Simulation summary

## TiAg₂ (10-11) (P6/mmm, No. 191), 8.9 Å thick film
DFT (r2SCAN) results
average DOS within approximately ±0.2 eV of the Fermi level: 1.044 states/eV per atom

## Mg₄ScRh₅ (P4/mmm, No. 123)
r2SCAN+SOC results
remark: doubtful
average DOS within approximately ±0.2 eV of the Fermi level: 0.504 states/eV per atom

## Nb3As2P (Imm2), (010) surface, 10.2 Å film
DFT (r2SCAN) results
average DOS within approximately ±0.2 eV of the Fermi level: 0.526 states/eV per atom

## TiFe2Rh (F-43m)
PBEsol+SOC results
average DOS within approximately ±0.2 eV of the Fermi level: 0.497 states/eV per atom
largest atomic spin magnetic moment: 2.823 μB
largest magnitude of the atomic orbital moment μL: 0.059 μB